ZnTeO3 (Pbca), temperature: 300 / Boltzmann equation in the hybrid HSE06 / mean lattice thermal conductivity at 300 K by the Boltzmann equation in HSE06 1.13 W/(m K) / lattice thermal conductivity in its worst direction at 300 K by the Boltzmann equation in HSE06 0.88 W/(m K) / ratio of the best direction's lattice thermal conductivity to the worst's at 300 K by the Boltzmann equation in HSE06 1.45 / mean width of the phonons, as a share of their frequency, at 300 K by the Boltzmann equation in HSE06 5.66 % / share of the lattice thermal conductivity that is tunnelling between modes at 300 K by the Boltzmann equation in HSE06 38.14 %